Calculated properties

a free-standing (001) film of 8 cation layers cut from polar orthorhombic (Pca21) HfO2, polar axis c, with 2 H2O taken up on each face and 1 × (H⁺ taken off on the positive face and H⁺ added on the negative face) per 26 Å² cell by r2SCAN+rVV10 (remark: not checked against measurements) -> average net cation charge from Bader analysis in cation layer 7, counted from the face with positive bound charge 2.66 e, average net cation charge from Bader analysis in cation layer 8, counted from the face with positive bound charge 2.67 e
free-standing (100) slab of tetragonal (P42/nmc) Hf0.5Zr0.5O2 with 16 cation layers, pristine surface, alternating planes of hafnium and zirconium, indexed using lattice parameters 3.6, 3.6 and 5.2 Å by r2SCAN+rVV10 (remark: not checked against measurements) -> mean Bader charge of the cations in cation layer 7, counted inward from the surface and averaged over the two faces 2.68 e, mean Bader charge of the cations in cation layer 8, counted inward from the surface and averaged over the two faces 2.68 e
free-standing (101) slab of polar orthorhombic (Pca21) ZrO2 with 7 cation layers, polar along c, both faces bare by r2SCAN+rVV10 (remark: not checked against measurements; it may have no barrier to the lower form; only metastable) -> average net cation charge from Bader analysis in cation layer 7, counted from the face with positive bound charge 2.60 e